Simulation summary

CsNa2P (space group Fm-3m) was studied in r2SCAN, of the electrons alone, at long wavelengths, where its birefringence Δn equals 0.000 and its refractive index equals 2.577.
LiSrN (space group P42/mmc) was studied in optB86b-vdW, where its mass per unit volume equals 3.36 g cm⁻³.
Within r2SCAN+rVV10, Tl4Sn3Se5 (space group P-3m1) is found to have a formation energy per atom of -0.43 eV/atom.
LuRh3B2 (space group P6/mmm) was studied in r2SCAN+rVV10, where its magnetic moment equals 0.00 μB per atom.
Ba3(BO3)As (space group P63/mmc) was studied in HSE, where its computed smallest direct gap equals 2.47 eV.
Within r²SCAN, KAlSn (space group P-6m2) is found to have a formation energy per atom of -0.19 eV/atom.
LiSCN (space group C2/m) was studied in r2SCAN+rVV10, where its lowest optical phonon frequency equals 86 cm^-1, its wavenumber of the highest vibrational mode at the Brillouin zone center with TO–LO splitting equals 2176 cm^-1, its total width of the hyperbolic bands equals 253 cm^-1 and its frequency of the softest polar mode equals 295 cm^-1.
Within HSE, RbLiTe (space group P63/mmc) is found to have a formation energy per atom of -1.15 eV/atom.